Calculated properties

Formula; Symmetry; System; Functional; Result
AlBiO6Te; P312; temperature: 900, carriers: electrons, doping: 19; r²SCAN; "thermoelectric power factor (PF) anisotropy ratio, best/worst axis, with electron doping optimised for the best axis (AMSET, T = 900 K) 1.6; peak n-type ZT at 900 K with an assumed lattice thermal conductivity 0.18; deformation potential Ξ of the conduction band 6.1 eV; ion-clamped dielectric constant passed to AMSET 4.4; DC dielectric constant specified in the AMSET settings 22.5; effective phonon energy for polar optical scattering 53 meV"
Bi2CaSe4; R-3m; temperature: 900, carriers: electrons, doping: 19; r²SCAN; "thermoelectric power factor (PF) anisotropy ratio, best/worst axis, with electron doping optimised for the best axis (AMSET, T = 900 K) 40.9; peak n-type ZT at 900 K with an assumed lattice thermal conductivity 0.19; deformation potential Ξ of the conduction band 3.6 eV; ion-clamped dielectric constant passed to AMSET 10.4"
lanthanum(III) molybdate (La2Mo3O12); C2/c; temperature: 900, carriers: electrons, doping: 19; r²SCAN+U; "thermoelectric power factor (PF) anisotropy ratio, best/worst axis, with electron doping optimised for the best axis (AMSET, T = 900 K) 2.6; peak n-type ZT at 900 K with an assumed lattice thermal conductivity 0.04; deformation potential Ξ of the conduction band 0.9 eV; ion-clamped dielectric constant passed to AMSET 3.8; DC dielectric constant specified in the AMSET settings 12.1"
N3TaZn2; Cmc2_1; temperature: 900, carriers: electrons, doping: 19; r²SCAN; "thermoelectric power factor (PF) anisotropy ratio, best/worst axis, with electron doping optimised for the best axis (AMSET, T = 900 K) 9.7; peak n-type ZT at 900 K with an assumed lattice thermal conductivity 0.39; deformation potential Ξ of the conduction band 1.1 eV; ion-clamped dielectric constant passed to AMSET 6.4; DC dielectric constant specified in the AMSET settings 12.1; effective phonon energy for polar optical scattering 69 meV"
AuCsSe2Zn; Cmme; temperature: 900, carriers: electrons, doping: 19; r²SCAN; "thermoelectric power factor (PF) anisotropy ratio, best/worst axis, with electron doping optimised for the best axis (AMSET, T = 900 K) 2.5; peak n-type ZT at 900 K with an assumed lattice thermal conductivity 0.62; deformation potential Ξ of the conduction band 2.6 eV; ion-clamped dielectric constant passed to AMSET 5.3; DC dielectric constant specified in the AMSET settings 9.6; effective phonon energy for polar optical scattering 12 meV"
chalcopyrite copper aluminum sulfide; I-42d; temperature: 900, carriers: electrons, doping: 19; r²SCAN; "thermoelectric power factor (PF) anisotropy ratio, best/worst axis, with electron doping optimised for the best axis (AMSET, T = 900 K) 1.1; peak n-type ZT at 900 K with an assumed lattice thermal conductivity 1.15; deformation potential Ξ of the conduction band 3.6 eV; ion-clamped dielectric constant passed to AMSET 6.0; DC dielectric constant specified in the AMSET settings 7.9; effective phonon energy for polar optical scattering 54 meV"
Be2MgTe3; Cmc2_1; temperature: 900, carriers: electrons, doping: 19; r²SCAN; "thermoelectric power factor (PF) anisotropy ratio, best/worst axis, with electron doping optimised for the best axis (AMSET, T = 900 K) 1.5; peak n-type ZT at 900 K with an assumed lattice thermal conductivity 1.65; deformation potential Ξ of the conduction band 3.1 eV; ion-clamped dielectric constant passed to AMSET 6.3"